Simulation summary

compound & system & theory & remark & net s spin on the atom (in its PAW sphere) [electrons] & net p spin on the atom (in its PAW sphere) [electrons] & net d spin on the atom (in its PAW sphere) [electrons] \\
\hline
InGaZnO4 quenched into the amorphous state at 3 K ps⁻¹ & Zn atom (neighbours O at 1.90, 1.94, 1.99 and 2.33 Å; H at 1.81 Å; nearest metal Zn at 2.78 Å; 1.81 Å from the defect) at interstitial H (charge 0; as H on metal; nearest metals Zn at 1.8 Å, Zn at 2.1 Å, In at 2.6 Å, Zn at 2.8 Å and In at 3.1 Å) & r2SCAN & a learned potential made the glass; the structure isn't a minimum in HSE06; this form is never the stable one in HSE06 & -0.007 & 0.019 & 0.053 \\